Simulation summary

compound & case & functional & remark & Eth (thermochemical, 0 K) [eV] \\
\hline
the gas-phase dissociative electron attachment e⁻ + Ir(C5Me5)(cod) → Ir(cod) + C5Me5⁻ & cod: 1,5-cyclooctadiene & r2SCAN-D4//ωB97X-D3(BJ) & not checked against measurements & 3.63 \\
gas-phase DEA reaction InF(NH2) + e⁻ → In(NH2) + F⁻ & - & ωB97M-V//ωB97X-D3(BJ) & not checked against measurements & -0.21 \\
the gas-phase dissociative electron attachment e⁻ + CoOBr → CoBr + O⁻ & - & r2SCAN-D4//ωB97X-D3(BJ) & not checked against measurements & 3.24 \\
F⁻ formation from gaseous C2F3Cl by electron-induced ion-pair dissociation, leaving CFClCF⁺ & parent molecule: chlorotrifluoroethylene & r2SCAN-D4//ωB97X-D3(BJ) & not checked against measurements; a ground state's spin is unsure & 11.43 \\
gas-phase dissociative ionization e⁻ + PhCF3 → C7H4F3⁺ (SMILES FC(F)(F)c1[c]cccc1) + H + 2 e⁻ & parent molecule: trifluoromethylbenzene & r2SCAN-D4//ωB97X-D3(BJ) & - & 13.38 \\
gas-phase dissociative ionization e⁻ + SnMe3(tBu) → SnMe3 + tBu⁺ + 2 e⁻ & - & PBE0-D3(BJ)//ωB97X-D3(BJ) & not checked against measurements & 9.16 \\
gas-phase dissociative electron attachment e⁻ + tBuOH → (CH3)2COH + CH3⁻ & parent molecule: tert-butanol & ωB97M-V//ωB97X-D3(BJ) & not checked against measurements & 3.56 \\
process CFCl2Br(g) + e⁻ → CCl2Br(g) + F⁺(g) + 2e⁻ & - & PBE0-D3(BJ)//ωB97X-D3(BJ) & - & 21.73 \\
gas-phase ion-pair formation e⁻ + Pd(allyl)F → Pd(allyl)⁺ + F⁻ + e⁻ & - & PBE0-D3(BJ)//ωB97X-D3(BJ) & not checked against measurements & 7.46 \\
the gas-phase dissociative electron attachment e⁻ + Si(O)MeF → Si(O)Me + F⁻ & - & B2GP-PLYP-D3(BJ)//ωB97X-D3(BJ) & not checked against measurements & 3.01 \\
gas-phase DEA reaction SF2 + e⁻ → SF + F⁻ & - & ωB97M-V//ωB97X-D3(BJ) & not checked against measurements & 0.55 \\
the gas-phase dissociative electron attachment e⁻ + TaClBr3 → TaClBr2⁻ + Br & - & B2GP-PLYP-D3(BJ)//ωB97X-D3(BJ) & not checked against measurements & 2.44 \\
gas-phase EI fragmentation pathway CF3CO + e⁻ → [CF3]⁺ + CO + 2e⁻ & parent molecule: trifluoroacetyl radical & r2SCAN-D4//ωB97X-D3(BJ) & not checked against measurements & 9.56 \\
Br⁻ formation from gaseous RhBr(CO)3 by electron-induced ion-pair dissociation, leaving Rh(CO)3⁺ & - & ωB97M-V//ωB97X-D3(BJ) & not checked against measurements & 7.21 \\
gas-phase dissociative ionization e⁻ + TiMeCl3 → TiCl3 + CH3⁺ + 2 e⁻ & - & B2GP-PLYP-D3(BJ)//ωB97X-D3(BJ) & not checked against measurements & 12.09 \\
gas-phase ion-pair formation e⁻ + Ru(allyl)Br(CO)2 → Ru(allyl)(CO)2⁺ + Br⁻ + e⁻ & - & ωB97M-V//ωB97X-D3(BJ) & not checked against measurements & 6.52 \\
gas-phase dissociative ionization e⁻ + Y(MeCp) → Y⁺ + MeCp + 2 e⁻ & - & B2GP-PLYP-D3(BJ)//ωB97X-D3(BJ) & not checked against measurements; a ground state's spin is unsure & 10.28 \\
gas-phase dissociative ionization e⁻ + HfCpH3 → HfCpH2 + H⁺ + 2 e⁻ & - & B2GP-PLYP-D3(BJ)//ωB97X-D3(BJ) & not checked against measurements & 16.88 \\
process CBrI3(g) + e⁻ → CBrI2(g) + I⁺(g) + 2e⁻ & - & ωB97M-V//ωB97X-D3(BJ) & - & 11.89 \\
dissociative electron attachment to gas-phase GaOF yielding GaO⁻ + F & - & ωB97M-V//ωB97X-D3(BJ) & not checked against measurements & 2.06 \\
Cl⁻ formation from gaseous AsClBr by electron-induced ion-pair dissociation, leaving AsBr⁺ & - & r2SCAN-D4//ωB97X-D3(BJ) & not checked against measurements & 8.46 \\
the gas-phase dissociative ionization e⁻ + Fe(C6H6) → Fe⁺ + C6H6 + 2 e⁻ & - & r2SCAN-D4//ωB97X-D3(BJ) & not checked against measurements; a ground state's spin is unsure & 8.95 \\
the gas-phase dissociative electron attachment e⁻ + NiBr(NH2) → Ni(NH2)⁻ + Br & - & B2GP-PLYP-D3(BJ)//ωB97X-D3(BJ) & not checked against measurements; a ground state's spin is unsure & 3.05 \\
gas-phase DEA reaction SiClBr3 + e⁻ → SiClBr2 + Br⁻ & - & CCSD(T)//ωB97X-D3(BJ) & not checked against measurements & 0.54 \\